an O vacancy near the interface of SiO2 on the polar faces of 4H-SiC (model 3) (3.8 Å into the amorphous SiO2 from interface 1, the Si face, (0001), of 4H-SiC against SiO2, at a site bonded to 2 Si) was studied in TASK (remark: one site in one model; shallow levels aren't counted; includes a wider rearrangement of the stack; its rebonding leaves an atom further out short of a bond), where its stable charge with the Fermi level at the VBM of 4H-SiC equals 2 e and its stable charge with the Fermi level at the CBM of 4H-SiC equals 0.00 e.